First-principles data

BiCrF$_{6}$ in R$\bar{3}$, neutral chromium monovacancy, 32-atom supercell
functional: PBEsol+SOC
total spin magnetic moment of the cell: 5.993 μ_B
maximum local spin moment: 2.253 μ_B
largest absolute orbital contribution to an atom's magnetic moment: 0.088 μ_B

Ag$_{2}$KRbTe$_{2}$ in P$\bar{3}$m1, substitutional lead impurity at the silver site, substituted fraction x = 1/8
functional: r2SCAN+rVV10
total spin magnetic moment of the cell: 1 μ_B
maximum local spin moment: 0.344 μ_B

C$_{2}$ClN$_{2}$NiRb in I4/mmm, neutral carbon-on-chlorine antisite defect, 28-atom supercell
functional: PBEsol+SOC
remark: doubtful: the moment doesn't fit the electron count, so bands are partly filled on this k-mesh
total spin magnetic moment of the cell: 2.888 μ_B
maximum local spin moment: 1.452 μ_B
largest absolute orbital contribution to an atom's magnetic moment: 0.109 μ_B

SrY2O4 in I41/amd, K substituting for Sr, 1 in 4
functional: r²SCAN
total spin magnetic moment of the cell: 1 μ_B
maximum local spin moment: 0.196 μ_B

InNa$_{2}$S$_{4}$Tl in P2/m, substitutional mercury impurity at the thallium site, substituted fraction x = 1/4
functional: r²SCAN
total spin magnetic moment of the cell: 1 μ_B
maximum local spin moment: 0.168 μ_B

AlO$_{6}$Pb$_{2}$Ta in R$\bar{3}$, substitutional silicon impurity at the aluminum site, substituted fraction x = 1/4
functional: HSE
remark: doubtful
total spin magnetic moment of the cell: 0.500 μ_B
maximum local spin moment: 0.026 μ_B

HgSe$_{3}$TeZn$_{3}$ in P3m1, substitutional bismuth impurity at the tellurium site, substituted fraction x = 1/4
functional: r²SCAN
remark: doubtful: the moment doesn't fit the electron count, so bands are partly filled on this k-mesh
total spin magnetic moment of the cell: 0.667 μ_B
maximum local spin moment: 0.147 μ_B

Ag$_{2}$F$_{6}$Pd in P$\bar{3}$1m, neutral palladium-on-silver antisite defect, 27-atom supercell
functional: SCAN
total spin magnetic moment of the cell: 1 μ_B
maximum local spin moment: 1.399 μ_B